Calculated properties

compound & system & method & r(Al···N) of the scissile bond in the transition structure [angstrom] & magnitude of the imaginary frequency at the transition state in the rigid-slab approximation [1/cm] & net charge on the adsorbate at the saddle point (Bader partitioning) [e] & zero-point energy correction to the forward activation energy [eV] \\
\hline
reaction Al(N(CH3)2)(hfac)* → Al(hfac)* + N(CH3)2* on Al/Cu-terminated θ-CuAl2(101) & hfac: hexafluoroacetylacetonate & rev-vdW-DF2 & 3.21 & 168 & -1.32 & -0.05 \\